DFT results

Task: estimate the transition-state theory on r2SCAN+rVV10 result for the reaction C2F3O2* + H2O → CF3COOH + OH* at a full inhibitor layer of CF3COOH (bound by CF3COOH + OH* → C2O2F3* + H2O; 4.2 per nm²) on a-HfO2 with a surface OH coverage of 6.7 per nm² (lateral cell area 1.19 nm², under 10 Pa of gas) (remark: this method missed its lab check on layers' densities and losses; a higher saddle may lie on the way; an upper limit; one patch of a glass that a learned potential made; the loss may only thin the layer).
Answer: log10 of the net rate per site in s⁻¹ at 150 °C, ignoring competing reactions -9.4, log10 of the net rate per site in s⁻¹ at 250 °C, ignoring competing reactions -4.8, log10 of the net rate per site in s⁻¹ at 350 °C, ignoring competing reactions -3.0 and log10 of the net rate per site in s⁻¹ at 450 °C, ignoring competing reactions -2.2